DFT results

Calculations on MgZnGe2O6 in R3 with optB88-vdW+U (remark: doubtful) yield a direction-averaged hole mass mh (harmonic mean) of 3.304 mₑ.

With PBEsol, we obtain for the gallium aluminum phosphide GaAl4P5 in Imm2, No. 44 (at 0.5 GPa) a direction-averaged hole mass mh (harmonic mean) of 0.318 mₑ.